GW (G₀W₀@HSE06) predicts that NaCuBrI (space group No. 156) (at the lattice parameters of AgCuBrI) has a computed lowest direct bandgap of 3.468 eV.